Calculated properties

We ran PBEsol on HSE06 geometries on Fe_Si in elemental silicon-I (charge +1, spin 3/2, about Cs symmetry, nucleus: Fe with 4 Si at 2.36 to 2.43 Å, part of the defect and with the most spin) (remark: not fully relaxed; another electronic state than HSE06's; may be spin-contaminated; not a gapped ground state in this method; sensitive to the k-mesh) and found that its Voronoi atomic spin population ρ is 2.750 electrons.